| Compound | System | Theory | Result |
|---|---|---|---|
| gaseous MgCp | name: (cyclopentadienyl)magnesium | ωB97M-V//ωB97X-D3(BJ) | Mg 3s character of the orbital vacated on vertical ionization 88 %; hole-orbital weight outside the occupied free-atom shells (vertical ionization) 7 %; rms radius of the hole orbital for vertical ionization 1.9 angstrom |
| gaseous Mg(OAc) | name: (acetato)magnesium | ωB97M-V//ωB97X-D3(BJ) | Mg 3s character of the orbital vacated on vertical ionization 77 %; O 2p character of the orbital vacated on vertical ionization 8 %; hole-orbital weight outside the occupied free-atom shells (vertical ionization) 11 %; rms radius of the hole orbital for vertical ionization 1.9 angstrom |